Al2Ge2O7 [C2/c]
functional: DFT-HSE06
calculated VBM–CBM gap: 5.63 eV